Calculated properties

At the hybrid DFT (HSE06) level, BaPtZn (P63/mmc) (+1% uniaxial strain along [11-20]) shows a lowest q = 0 optical phonon frequency ν_opt (minus sign if imaginary) of 47.73 1/cm.
At the DFT (r2SCAN) level, ZnLiHf (P-6m2) shows an average volume per atom of 16.7 Å3/atom.
According to PBE0-1/3, LaScTa2O8 (C2) (on the lattice of LaLuTa2O8) has a calculated smallest valence-to-conduction band gap at the same k-point of 7.060 eV.
According to DFT-PBEsol, IrKCs2H6 (Fm-3m) has a bulk elastic modulus of 25 GPa.
According to PET-OMAD-S (machine-learned potential), Rb4H2ClBr (P2/m) (at 6 GPa) has a lowest q = 0 optical phonon frequency ν_opt (minus sign if imaginary) of 21.98 1/cm.
According to DFT-PBEsol, Cu4Cd2SiGeS8 (Pm) has an electron effective mass m* of 0.14 m_0.
At the DFT-PBEsol level, Au2YMg (P6_3/mmc) shows a density of electronic states g(E) within roughly 0.2 eV on either side of the Fermi level of 0.633 states/eV per atom.
At the Hartree-Fock level, CdZn3O4 (R3m) (-2.4% biaxial strain in the (11-20) plane, other dimensions held) shows a ΔE vs. the undeformed cell of 15.97 meV per atom and a direction-averaged in-plane stress σip (positive for tension) of -8.370 GPa.